Computed values

Task: estimate the r²SCAN+rVV10 result for a free-standing (001) slab of tetragonal (P42/nmc) HfO₂ with 6 cation layers (Miller indices refer to a 3.6 × 3.6 × 5.2 Å cell, 2 O per 25 Å² cell on each surface replaced by 2 F each) (remark: the same calculation in HSE06 missed its lab check; it may have no barrier to the lower form; only metastable; the k-mesh can miss a band edge).
Answer: bulk-referenced ionization potential (average of the two surfaces) 8.71 eV